Simulation summary

Y3Cu3Sb4 (space group I-43d) / r2SCAN + spin-orbit coupling (remark: The undoped crystal's own electrons and holes change the coefficient by 10 μV/K or more up to 10¹⁹ per cm³ at 600 K and up to 10²⁰ at 900 K, and the second set's often at heavier doping and lower temperature too. Those values, of which some even have their sign reversed, hang on the gap, and on giving electrons and holes the same relaxation time. r2SCAN usually makes a gap too narrow. HSE06 gives these bands a gap of 0.51 eV) / intrinsic conductivity per unit relaxation time (σ/τ) at room temperature: 0.0038 ×10¹⁸ per Ω m s / intrinsic conductivity per unit relaxation time (σ/τ) at T = 600 K: 0.27 ×10¹⁸ per Ω m s / intrinsic conductivity per unit relaxation time (σ/τ) at T = 900 K: 1.3 ×10¹⁸ per Ω m s
SbS2 (space group C2/m) / HSE06 + spin-orbit coupling / intrinsic conductivity per unit relaxation time (σ/τ) at T = 900 K: 0.0038 ×10¹⁸ per Ω m s
AuGeP (space group C2) / HSE06 + spin-orbit coupling / σ/τ (undoped, best-conducting axis, 300 K): 4.3e-05 ×10¹⁸ per Ω m s / σ/τ (undoped, best-conducting axis, 600 K): 0.037 ×10¹⁸ per Ω m s / σ/τ (undoped, best-conducting axis, 900 K): 0.50 ×10¹⁸ per Ω m s / second-largest eigenvalue of the σ/τ tensor at zero doping and 300 K: 1.6e-05 ×10¹⁸ per Ω m s / second-largest eigenvalue of the σ/τ tensor at zero doping and 600 K: 0.015 ×10¹⁸ per Ω m s / second-largest eigenvalue of the σ/τ tensor at zero doping and 900 K: 0.21 ×10¹⁸ per Ω m s
TbSb (space group Fm-3m) / HSE06 / intrinsic conductivity per unit relaxation time (σ/τ) at room temperature: 120 ×10¹⁸ per Ω m s / intrinsic conductivity per unit relaxation time (σ/τ) at T = 600 K: 120 ×10¹⁸ per Ω m s / intrinsic conductivity per unit relaxation time (σ/τ) at T = 900 K: 120 ×10¹⁸ per Ω m s
Rb2TeSe4 (space group C2/m) / HSE06 + spin-orbit coupling / σ/τ (undoped, best-conducting axis, 900 K): 0.0015 ×10¹⁸ per Ω m s / second-largest eigenvalue of the σ/τ tensor at zero doping and 900 K: 0.00037 ×10¹⁸ per Ω m s / undoped conductivity-to-relaxation-time ratio in the third most conductive principal direction at 900 K: 0.00034 ×10¹⁸ per Ω m s
Ag2GeTe2S (space group Cmc21) / r2SCAN + spin-orbit coupling (remark: The undoped crystal's own electrons and holes change the coefficient by 10 μV/K or more up to 10¹⁸ per cm³ at 300 K, up to 10¹⁹ at 600 K and up to 10²⁰ at 900 K, and the second set's often at heavier doping and lower temperature too. Those values, of which some even have their sign reversed, hang on the gap, and on giving electrons and holes the same relaxation time. r2SCAN usually makes a gap too narrow. HSE06 gives these bands a gap of 0.62 eV) / intrinsic conductivity per unit relaxation time (σ/τ) at room temperature: 0.028 ×10¹⁸ per Ω m s / intrinsic conductivity per unit relaxation time (σ/τ) at T = 600 K: 0.45 ×10¹⁸ per Ω m s / intrinsic conductivity per unit relaxation time (σ/τ) at T = 900 K: 1.4 ×10¹⁸ per Ω m s
Zr3Pd4Bi4 (space group I-42m) / r2SCAN + spin-orbit coupling (remark: The undoped crystal's own electrons and holes change the coefficient by 10 μV/K or more up to 10¹⁹ per cm³ at 600 K and up to 10²⁰ at 900 K, and the second set's often at heavier doping and lower temperature too. Those values, of which some even have their sign reversed, hang on the gap, and on giving electrons and holes the same relaxation time. HSE06 gives these bands a gap of 0.54 eV) / a-axis electrical conductivity per relaxation time σ/τ of the undoped material at room temperature: 0.00058 ×10¹⁸ per Ω m s / a-axis electrical conductivity per relaxation time σ/τ of the undoped material at 600 K: 0.10 ×10¹⁸ per Ω m s / a-axis electrical conductivity per relaxation time σ/τ of the undoped material at 900 K: 0.73 ×10¹⁸ per Ω m s / undoped electrical conductivity over relaxation time along the c axis at room temperature: 0.00014 ×10¹⁸ per Ω m s / undoped electrical conductivity over relaxation time along the c axis at 600 K: 0.040 ×10¹⁸ per Ω m s / undoped electrical conductivity over relaxation time along the c axis at 900 K: 0.46 ×10¹⁸ per Ω m s
Ir6Sn5B2 (space group P-62m) / HSE06 + spin-orbit coupling / intrinsic conductivity per unit relaxation time (σ/τ) at room temperature: 180 ×10¹⁸ per Ω m s / intrinsic conductivity per unit relaxation time (σ/τ) at T = 600 K: 190 ×10¹⁸ per Ω m s / intrinsic conductivity per unit relaxation time (σ/τ) at T = 900 K: 190 ×10¹⁸ per Ω m s
Na2Se2 (space group P63/mmc) / HSE06 + spin-orbit coupling / intrinsic conductivity per unit relaxation time (σ/τ) at T = 900 K: 0.0020 ×10¹⁸ per Ω m s
Ba3Mg2Cu2P4 (space group P-3m1) / r2SCAN + spin-orbit coupling (remark: The undoped crystal's own electrons and holes change the coefficient by 10 μV/K or more up to 10¹⁸ per cm³ at 300 K, up to 10¹⁹ at 600 K and up to 10²⁰ at 900 K, and the second set's often at heavier doping and lower temperature too. Those values hang on the gap, and on giving electrons and holes the same relaxation time. r2SCAN usually makes a gap too narrow. HSE06 gives these bands a gap of 0.72 eV) / intrinsic conductivity per unit relaxation time (σ/τ) at room temperature: 0.025 ×10¹⁸ per Ω m s / intrinsic conductivity per unit relaxation time (σ/τ) at T = 600 K: 0.69 ×10¹⁸ per Ω m s / intrinsic conductivity per unit relaxation time (σ/τ) at T = 900 K: 2.5 ×10¹⁸ per Ω m s
ErCuPb (space group P63mc) / r2SCAN + spin-orbit coupling (remark: The undoped crystal's own electrons and holes change the coefficient by 10 μV/K or more up to 10²⁰ per cm³ at 300 K, up to 10²¹ at 600 K and up to 10²¹ at 900 K, and the second set's often at heavier doping and lower temperature too. Those values, of which some even have their sign reversed, hang on the overlap, and on giving electrons and holes the same relaxation time. r2SCAN can close a real gap. In the DFT code and without spin-orbit coupling, HSE06 gives these bands no gap) / intrinsic conductivity per unit relaxation time (σ/τ) at room temperature: 81 ×10¹⁸ per Ω m s / intrinsic conductivity per unit relaxation time (σ/τ) at T = 600 K: 80 ×10¹⁸ per Ω m s / intrinsic conductivity per unit relaxation time (σ/τ) at T = 900 K: 81 ×10¹⁸ per Ω m s
Ba2Ca2Sb2O (space group I4/mmm) / r2SCAN + spin-orbit coupling (remark: The undoped crystal's own electrons and holes change the coefficient by 10 μV/K or more up to 10¹⁸ per cm³ at 600 K and up to 10¹⁹ at 900 K, and the second set's often at heavier doping and lower temperature too. Those values hang on the gap, and on giving electrons and holes the same relaxation time. r2SCAN usually makes a gap too narrow. HSE06 gives these bands a gap of 0.72 eV) / a-axis electrical conductivity per relaxation time σ/τ of the undoped material at room temperature: 7.5e-05 ×10¹⁸ per Ω m s / a-axis electrical conductivity per relaxation time σ/τ of the undoped material at 600 K: 0.030 ×10¹⁸ per Ω m s / a-axis electrical conductivity per relaxation time σ/τ of the undoped material at 900 K: 0.28 ×10¹⁸ per Ω m s / undoped electrical conductivity over relaxation time along the c axis at room temperature: 7.3e-06 ×10¹⁸ per Ω m s / undoped electrical conductivity over relaxation time along the c axis at 600 K: 0.0029 ×10¹⁸ per Ω m s / undoped electrical conductivity over relaxation time along the c axis at 900 K: 0.025 ×10¹⁸ per Ω m s